| formula | method | remark | log10 of the forward rate constant in s⁻¹ at 200 °C | log10 of the forward rate constant in s⁻¹ at 300 °C | log10 of the forward rate constant in s⁻¹ at 400 °C | log10(k_rev/s⁻¹) at 300 °C, per site at unit coverages |
|---|---|---|---|---|---|---|
| formation of cyclo[CH2CH2CH2CH2CH2CH2CHCH]* and H* from cyclo[CH2CH2CH2CH2CH2CH2CH2CH]* on the Rh(100) facet | harmonic transition-state theory on optB88-vdW//rev-vdW-DF2 | the same calculation in rev-vdW-DF2 missed its lab check on barriers | 10.6 | 11.0 | 11.3 | 5.6 |